- HgInAsSe (space group No. 160), applied [1-100]–[11-20] shear of +3.38%: DFT-PBEsol reflectance at 589 nm 39.26 %, optical constant n at 589 nm 3.403, extinction coefficient at 589 nm 1.739, optical constant n at 193 nm 1.489, extinction coefficient at 193 nm 2.076
- Zr2OF5 (space group No. 44), in the Ti2OF5 lattice: DFT-r2SCAN reflectance at 589 nm 0.896 %, optical constant n at 589 nm 1.186, extinction coefficient at 589 nm 0.091, optical constant n at 193 nm 2.175, extinction coefficient at 193 nm 0.407
- In4N2AsSb (space group P-4m2): DFT-PBEsol (remark: doubtful) reflectance at 589 nm 27.39 %, optical constant n at 589 nm 2.875
- Ga6As3P2Sb (space group No. 8), uniaxial strain ∥ [001]: +2%: DFT-PBEsol reflectance at 589 nm 43.90 %, optical constant n at 589 nm 4.364, extinction coefficient at 589 nm 1.530, optical constant n at 193 nm 1.008, extinction coefficient at 193 nm 2.488